Computed values

DFT-r2SCAN run on AgF₂ (space group Cmc2₁) finished: rigidity modulus = 6 GPa, Young's modulus = 17 GPa
DFT-r2SCAN run on ScZr₃C₂NHF (space group R3m) finished: K0 = 160 GPa
DFT-r2SCAN run on Hf₂InNi₂Sb (112) surface (space group I4̄2d), no spin (remark: may be polar) finished: surface energy σ = 1.85 J/m²
DFT-HSE06 run on CuO₈Sc₅ (space group F4̄3m) finished: atomic volume = 12.3 Å³ per atom
r2SCAN+rVV10 run on Co₃Ga₁₃Rb₂ (space group Amm2) finished: largest local moment = 1.01 Bohr magnetons, μ0M = 0.00 T, magnitude of the spin polarization at the Fermi level = 0.00 %, FM stabilisation energy against the most favourable competing order = -7 meV per magnetic atom
G0W0 from r2SCAN run on ordered Mg₀.₅Zn₀.₅O (space group Pna2₁) finished: calculated Eg,dir − Eg (G0W0, no excitonic effects) = 0.00 eV
r2SCAN+rVV10 run on CF₂N₂Sr₂ (0001) surface (space group P3̄m1) finished: IE (semilocal DFT) = 5.33 eV, semi-local DFT electron affinity (EA) = 1.30 eV
DFT-HSE06 run on KLiO (space group P4/nmm) finished: formation energy = -1.40 eV per atom
DFT-r2SCAN run on BGaO₅Zn₂ (space group Pbam) finished: mass per unit volume = 5.64 g/cc, decomposition energy (negative if stable) = 35 meV atom⁻¹, E_coh per atom = 4.94 eV per atom
DFT-r2SCAN run on LuGe2 (space group Cmcm) finished: rigidity modulus = 52 GPa, Young's modulus = 129 GPa
DFT-r2SCAN run on AlGaS₂Se₂Yb (100) surface (space group P4) (remark: perhaps lowered by a distortion) finished: surface energy σ = 0.50 J/m²
DFT-HSE06 run on Cs2KHgInTeS3 (space group P21/c) finished: calculated energy gap = 2.46 eV
DFT-r2SCAN run on C₃Sc₂Ti₂ (space group C2/m) finished: mass per unit volume = 3.93 g/cc, decomposition energy (negative if stable) = 57 meV atom⁻¹, E_coh per atom = 6.51 eV per atom, D(EF) = 0.32 per eV per atom
DFT-r2SCAN run on Al₄C₉Si₂Ta₄ (space group P3̄m1), Cu in dilute solid solution finished: enthalpy of dissolution per Cu atom = 1.88 eV, solution energy of Cu at the solubility limit = 2.04 eV, relaxation volume of the Cu solute = -0.5 Å3, heat of solution at saturation minus that from the element = 0.16 eV
RPBE run on Co₃Ge₄ (201̄) surface (space group C2/m) (remark: on (20−1), next to Ge) finished: RPBE energy of H₂O fragments coadsorbed on neighboring sites = 0.29 eV
G0W0 from r2SCAN run on GeOsSe (space group Pmn2₁), start: r²SCAN finished: lowest direct r2SCAN+G0W0 bandgap = 1.24 eV, offset of the smallest direct gap above the band gap in G0W0 starting from r2SCAN = 0.22 eV
DFT-r2SCAN run on As₄BaCsRu₄ (space group P4/mmm) finished: magnetic moment per atom = 0.00 Bohr magnetons per atom
DFT-PBEsol run on Ca₁₂H₄O₂₀Si₃ (space group P4₂/n) finished: mass per unit volume = 3.15 g/cc
DFT-r2SCAN run on MoIrPt2 (space group C2/m) finished: formation energy = -0.26 eV per atom
DFT-r2SCAN run on OsSSe (space group R3) finished: formation energy = -0.37 eV per atom
DFT-r2SCAN run on Ca4Ga6O12(O2) (space group Fmm2), (111) surface (remark: may be polar) finished: surface energy σ = 1.24 J/m²
r2SCAN+U run on Sc7W3O20 (space group Cmmm) finished: atomic volume = 11.8 Å³ per atom
DFT-r2SCAN run on Hf2Pt2AlSb (space group P-4m2) finished: formation energy = -1.10 eV per atom
DFT-r2SCAN run on B₄Cd₄Hf₃ (0001) surface (space group P3̄m1) finished: workfunction = 4.30 eV